DFT results

* Fe2Ir9Rh (P4/mmm), neutral Rh vacancy, 48-atom cell: r²SCAN avg. 1NN radial relaxation around the defect (+ outward, − inward) -0.041 Å, largest displacement magnitude among host-lattice atoms 0.046 Å
* Sn6GeSi3 (#1), neutral Si on the Sn site (Si_Sn) (site 4 of 6), calculated in a cell of 30 atoms: GGA-PBEsol avg. 1NN radial relaxation around the defect (+ outward, − inward) -0.174 Å, largest displacement magnitude among host-lattice atoms 0.208 Å
* CoMoP (#62), neutral P vacancy defect (Vac_P), calculated in a cell of 24 atoms: r²SCAN avg. 1NN radial relaxation around the defect (+ outward, − inward) -0.077 Å, largest displacement magnitude among host-lattice atoms 0.321 Å
* Ta2NbSbO10 (Cm), neutral O vacancy (site 5 of 8), 28-atom cell: GGA-PBEsol avg. 1NN radial relaxation around the defect (+ outward, − inward) -0.002 Å, largest displacement magnitude among host-lattice atoms 2.478 Å